Calculated properties

DFT (r2SCAN) predicts that SnO2 [No. 82] (remark: without LO-TO splitting) has a highest phonon wavenumber at q = 0 (without LO–TO splitting) of 847 cm^-1. Experimentally, SnO2 (rutile, P42/mnm) has a highest zone-centre phonon of 777 cm⁻¹ (single crystal, B2g mode).
GLLB-SC predicts that YGaN2 [No. 115] has a hole effective mass mh* harmonically averaged over directions of 1.598 m₀.
DFT-PBEsol predicts that MoCd4 [Im-3m] has a lowest optical phonon frequency at Γ (imaginary shown as negative) of 31.73 cm^-1.
rSCAN gives Ga2Al3P3Bi2 [No. 44] (remark: doubtful: it includes the strain energy of another functional's geometry) an enthalpy of formation of -0.3 eV per atom.
AM05+SOC gives Sc2SbTe [No. 187] (on the lattice of Sc2SbSe) a calculated bandgap energy of 0.0 eV.
MACE-MPA-0 (machine-learned potential) predicts that Ru2PtCuAl4 [No. 21] (remark: without LO-TO splitting) has a highest phonon wavenumber at q = 0 (without LO–TO splitting) of 406 cm^-1.
MACE-MPA-0 (machine-learned potential) gives ordered In0.5Al0.5P0.25Sb0.75 [No. 25] a volume of 30 Å3/atom.
MACE-MPA-0 (machine-learned potential) predicts that NaSrCaInBr6 [R3] has an elastic stiffness constant C44 of 8.69 GPa, a Poisson's ratio (Voigt–Reuss–Hill average) of 0.351, a longitudinal acoustic velocity (polycrystalline average) of 2.842 km/s, a transverse elastic wave velocity in the polycrystal of 1.362 km/s and a θD^el of 137.8 K.
DFT (LDA) predicts that Bi2Te2S [C2/m] has a highest Γ-point phonon frequency of the simulation cell of 196.4 cm^-1.
vdW-DF2 predicts that Mg3MoP4 [No. 31] has a volume of 25 Å3/atom.
r2SCAN+D3(BJ)-ATM predicts that elpasolite K2LiAlH6 (+0.8% biaxial strain in the (001) plane) has a ΔE vs. the undeformed cell of 0.274 meV atom⁻¹ and an average in-plane stress (σxx + σyy)/2 (tensile > 0) of 0.470 GPa.
hybrid DFT (HSE06) gives La2TiNbGe2 [No. 115] (-1% biaxial strain in the (001) plane) (remark: without LO-TO splitting) a highest phonon wavenumber at q = 0 (without LO–TO splitting) of 279 cm^-1.
EAM (force field) predicts that TaW4Ti [No. 35] has a volume of 16 Å3/atom.
MEAM (force field) gives B2 PdAl [No. 221] (+1.12% shear strain between [110] and [001]) (remark: without LO-TO splitting) a highest phonon wavenumber at q = 0 (without LO–TO splitting) of 264 cm^-1.
hybrid DFT (HSE06) predicts that Sr3InO [No. 221] has a volume of 28 Å3/atom.
optB88-vdW gives Cu2HfP2 [No. 164] a volume of 16 Å3/atom.
DFT (LDA) predicts that B1 AlN (-3% biaxial strain in the (110) plane) has a ΔE vs. the undeformed cell of 35.49 meV atom⁻¹ and an average in-plane stress (σxx + σyy)/2 (tensile > 0) of -24.18 GPa.
DFT-PBEsol gives Y3GaSe2 [No. 71] (+1% biaxial strain in the (001) plane) (remark: without LO-TO splitting) a highest phonon wavenumber at q = 0 (without LO–TO splitting) of 209 cm^-1.
DFT (r2SCAN) predicts that CaMgAsBr [No. 129] has a calculated Eg^dir of 2.115 eV.
DFT-PBEsol predicts that Hf2CrN [No. 164] has a volume of 15 Å3/atom.
PET-OMat-S (machine-learned potential) predicts that GeSi5 [No. 119] (at 2 GPa) has a volume of 20 Å3/atom.
DFT (r2SCAN) gives ordered CdPbP0.5Sb1.5 [No. 5] an electronic DOS in a window of about ±0.4 eV centered on the Fermi energy of 0.130 states/eV per atom and a highest Γ-point phonon frequency of the simulation cell of 276.4 cm^-1.
DFT-PBEsol gives Ni2P [No. 225] a ρ(300 K) of 9 μΩ-cm. Experimentally, Ni2P (P-62m) has a resistivity of 32 μΩ cm (293 K).
MACE-MPA-0+D3(BJ) (machine-learned potential) predicts that NaAg3ZrSe4 [No. 215] (remark: without LO-TO splitting) has a highest phonon wavenumber at q = 0 (without LO–TO splitting) of 256 cm^-1.